{"compound": "hexagonal gallium mononitride", "system": "Na_i, charge state +1", "method": "GGA-PBEsol", "Na–Ga distance (4th to 6th nearest Ga atoms) [angstrom]": 2.55, "Na–Ga stretching force constant for the 4th to 6th nearest Ga atoms [eV/Å²]": 3.7}